First-principles data

- CaLuNi2As2 (P-3m1): HSE06 electronic density of states near the Fermi level (within about 0.2 eV) 0.196 states/eV per atom
- InBiS (P21/m): LDA electronic density of states near the Fermi level (within about 0.2 eV) 0.160 states/eV per atom
- BaPdZn2 (R-3m): GGA-PBEsol electronic density of states near the Fermi level (within about 0.2 eV) 0.608 states/eV per atom, average Fermi velocity 4.883 10⁵ m/s
- AgInSe (Cmcm), constrained to the KInSe lattice: BEEF-vdW electronic density of states near the Fermi level (within about 0.2 eV) 0.132 states/eV per atom
- La2Al2S (R-3m), on the lattice of La2Al2Se: rSCAN electronic density of states near the Fermi level (within about 0.2 eV) 0.405 states/eV per atom
- SrCuSi (P-6m2), on the lattice of SrGaSi: GGA-PBEsol electronic density of states near the Fermi level (within about 0.2 eV) 0.631 states/eV per atom, average Fermi velocity 4.678 10⁵ m/s, direction-averaged ωp 4.683 eV, bare in-plane plasma frequency ωp,ab 5.532 eV, c-axis Drude plasma frequency 2.143 eV, ρ × λ (directional average) 14.17 10⁻¹⁶ Ω m²
- YPt4CuGa2 (P4/mmm), constrained to the YRh4CuGa2 lattice: GGA-PBEsol electronic density of states near the Fermi level (within about 0.2 eV) 0.538 states/eV per atom
- ZrV2B6 (P6/mmm), constrained to the NbV2B6 lattice: GGA-PBEsol electronic density of states near the Fermi level (within about 0.2 eV) 0.341 states/eV per atom
- YCoSi2 (Cmcm): rVV10 electronic density of states near the Fermi level (within about 0.2 eV) 0.524 states/eV per atom
- VHfCN (P4/nmm): AM05 electronic density of states near the Fermi level (within about 0.2 eV) 0.441 states/eV per atom
- Sr2CaZn (P4mm): r²SCAN electronic density of states near the Fermi level (within about 0.2 eV) 0.924 states/eV per atom, average Fermi velocity 3.485 10⁵ m/s, direction-averaged ωp 3.427 eV, bare in-plane plasma frequency ωp,ab 3.341 eV, c-axis Drude plasma frequency 3.593 eV, ρ × λ (directional average) 21.78 10⁻¹⁶ Ω m²
- Ni5Ag (P4/mmm): GGA-PBEsol electronic density of states near the Fermi level (within about 0.2 eV) 1.505 states/eV per atom, spin polarisation of the electronic states near the Fermi level -76.03 %, GH 80.88 GPa, VRH Young's modulus 213.7 GPa, stiffness matrix element C11 332.4 GPa, stiffness matrix element C12 107.3 GPa
- TiZrWN3 (P-6): GGA-PBEsol electronic density of states near the Fermi level (within about 0.2 eV) 0.519 states/eV per atom, GH 191.2 GPa, VRH Young's modulus 474.0 GPa, stiffness matrix element C11 532.1 GPa, stiffness matrix element C12 206.2 GPa, stiffness matrix element C13 124.2 GPa
- Cd3Ag (Cmmm): HISS electronic density of states near the Fermi level (within about 0.2 eV) 0.228 states/eV per atom, average Fermi velocity 12.87 10⁵ m/s
- CrCo2Zn (Fm-3m): r²SCAN electronic density of states near the Fermi level (within about 0.2 eV) 1.104 states/eV per atom, average Fermi velocity 1.614 10⁵ m/s, spin polarisation of the electronic states near the Fermi level 19.47 %, largest on-site spin moment 1.034 μB
- W2Nb (Cmcm), +1.2% biaxial strain parallel to (100): rMS-RPBEl electronic density of states near the Fermi level (within about 0.2 eV) 0.432 states/eV per atom
- HfMoSi (P-62m): HISS electronic density of states near the Fermi level (within about 0.2 eV) 0.545 states/eV per atom
- CaLaNb2O6 (R32): GGA-PBEsol electronic density of states near the Fermi level (within about 0.2 eV) 0.463 states/eV per atom
- AgAuSn (I4mm): r²SCAN (remark: doubtful: the k-mesh, or the interpolation on it, may be too coarse) electronic density of states near the Fermi level (within about 0.2 eV) 0.311 states/eV per atom, average Fermi velocity 9.971 10⁵ m/s
- ScMo5 (C2/m), +1.5% biaxial strain parallel to (001): r²SCAN+SOC electronic density of states near the Fermi level (within about 0.2 eV) 0.663 states/eV per atom, strain-induced change in total energy 8.717 meV per atom, half-trace of the in-plane stress tensor (compression negative) 5.553 GPa
- Pd3HfSe5 (R3): r²SCAN electronic density of states near the Fermi level (within about 0.2 eV) 0.258 states/eV per atom, GH 29.89 GPa, VRH Young's modulus 80.16 GPa, stiffness matrix element C11 139.3 GPa, stiffness matrix element C12 67.69 GPa, stiffness matrix element C13 70.28 GPa
- SrIrRhO6 (P312): GGA-PBEsol electronic density of states near the Fermi level (within about 0.2 eV) 0.771 states/eV per atom, spin polarisation of the electronic states near the Fermi level 23.04 %, GH 37.06 GPa, VRH Young's modulus 98.50 GPa, stiffness matrix element C11 210.5 GPa, stiffness matrix element C12 129.2 GPa
- Li2AuSi (F-43m), constrained to the Li2AuGe lattice: optB86b-vdW electronic density of states near the Fermi level (within about 0.2 eV) 0.275 states/eV per atom, average Fermi velocity 9.206 10⁵ m/s
- Ti2GeN (R-3m): MS-PBEl electronic density of states near the Fermi level (within about 0.2 eV) 0.602 states/eV per atom, average Fermi velocity 4.272 10⁵ m/s
- PtIrGe2 (Pmc21): r²SCAN+rVV10 electronic density of states near the Fermi level (within about 0.2 eV) 0.141 states/eV per atom
- Ti6PdSn2 (P-62m): BEEF-vdW electronic density of states near the Fermi level (within about 0.2 eV) 1.047 states/eV per atom
- HfZrCO (P4/mmm): r²SCAN electronic density of states near the Fermi level (within about 0.2 eV) 0.345 states/eV per atom, average Fermi velocity 7.805 10⁵ m/s, GH 135.4 GPa, VRH Young's modulus 342.1 GPa, stiffness matrix element C11 387.4 GPa, stiffness matrix element C12 221.3 GPa
- ScFeGa5 (P4/mmm): r²SCAN electronic density of states near the Fermi level (within about 0.2 eV) 0.430 states/eV per atom
- ZrSeTe (C2/m), -1.6% uniaxial strain along [100]: LDA electronic density of states near the Fermi level (within about 0.2 eV) 0.161 states/eV per atom
- Au2Pt (Immm), constrained to the Rh2Pt lattice: r²SCAN+D3(BJ)-ATM electronic density of states near the Fermi level (within about 0.2 eV) 0.315 states/eV per atom, average Fermi velocity 9.816 10⁵ m/s, direction-averaged ωp 7.937 eV, ρ × λ (directional average) 8.451 10⁻¹⁶ Ω m²
- Sr3ZnN (Pm-3m): LDA electronic density of states near the Fermi level (within about 0.2 eV) 0.709 states/eV per atom
- Zr3Mn2Pd (P4/mmm): r²SCAN electronic density of states near the Fermi level (within about 0.2 eV) 0.365 states/eV per atom